DFT results

crystal  symmetry  system  method  remark  density of states N(E) averaged over approximately E_F ± 0.2 eV [states/eV per atom]
SrAg2InGa  Imm2  (010) surface, 8.9 Å film  HSE06  doubtful  0.306